Simulation summary

monoclinic ScTl5S4 in C2/m, no. 12, isolated sheet, 1 layer by r2SCAN+rVV10 → cleavage energy 0.46 J/m2
GeSbSe in C2/m, sheet, 2 layers by HSE06+D3 → cleavage energy 0.28 J/m2